DFT results

SnSi$_{5}$C$_{6}$ [Cm, monoclinic] / GFN1-xTB (tight binding) (remark: doubtful) / electron effective mass m* 0.43 m0
ZnSnO3 [C2/m] / DFT (PBE) / electron effective mass m* 0.16 m0
ScMgSe$_{2}$I [I$\bar{4}$m2, tetragonal] / DFT (PBEsol) / electron effective mass m* 0.59 m0
ordered Ga$_{0.8}$Al$_{0.2}$P [Imm2, orthorhombic] / DFT (PBEsol) (remark: doubtful) / electron effective mass m* 0.35 m0
SnPtS2Se2 [Pm], sheet, 2 layers / PBE+D3(BJ) (remark: doubtful) / electron effective mass m* 1.04 m0
Bi$_{2}$Te$_{3}$ (dibismuth tritelluride) [R$\bar{3}$m, rhombohedral], sheet, number of layers: 3 / r2SCAN+D3(BJ) / electron effective mass m* 0.10 m0
ZnBe$_{5}$Hg$_{3}$Cd$_{3}$S$_{12}$ [P31m, trigonal] / DFT (r2SCAN) / electron effective mass m* 0.21 m0
Al$_{4}$SiO$_{8}$ [C2/m, monoclinic] / DFT-LDA / electron effective mass m* 0.40 m0
SnGeS$_{2}$Se$_{2}$ [Pm, monoclinic] / r2SCAN+rVV10 / electron effective mass m* 0.41 m0
Al$_{6}$AsP$_{2}$Sb$_{3}$ [Cm, monoclinic] / DFT (PBE) / electron effective mass m* 0.15 m0
Mg$_{6}$SeTe$_{5}$ [Cm, monoclinic] / DFT (PBEsol) / electron effective mass m* 0.19 m0
Zn$_{6}$Be$_{2}$S$_{6}$TeSe [Pm, monoclinic] / DFT (PBE) / electron effective mass m* 0.19 m0
WHfO$_{5}$ [Cc, monoclinic] / DFT (PBE) (remark: doubtful) / electron effective mass m* 1.27 m0
Na$_{3}$BSeS$_{2}$ [C2/c, monoclinic] / DFT-LDA / electron effective mass m* 1.11 m0
SnSSe [Pm] / r2SCAN+D3(BJ) / electron effective mass m* 0.55 m0
ordered Na$_{0.25}$Li$_{0.75}$H [Pm$\bar{3}$m, cubic] / DFT (PBE) / electron effective mass m* 0.39 m0
Zn$_{2}$SiO$_{4}$ (zinc orthosilicate) [Pbam, orthorhombic] / DFT-LDA / electron effective mass m* 0.29 m0
LiNbS3 [R-3] / DFT (PBEsol) / electron effective mass m* 0.84 m0
Mo$_{2}$WS$_{6}$ [Cm, monoclinic], sheet, number of layers: 2 / DFT (PBE) / electron effective mass m* 0.43 m0
SnGe3Si2N8 [Pm] / DFT (PBE) / electron effective mass m* 0.29 m0
orthorhombic Sn2AsBr [Pmn21] / DFT (PBE) / electron effective mass m* 0.22 m0
ordered In$_{0.5}$Ga$_{0.5}$S [P3m1, trigonal] / PBE+D3(BJ) / electron effective mass m* 0.16 m0
SnCs$_{2}$GeBr$_{6}$ [P4/mmm, tetragonal] / PBE+D3 (remark: doubtful: the gap is so narrow that the bands may be inverted) / electron effective mass m* 0.11 m0
GeSb$_{2}$S$_{2}$Te$_{2}$ [R3m, rhombohedral] / rev-vdW-DF2 / electron effective mass m* 0.19 m0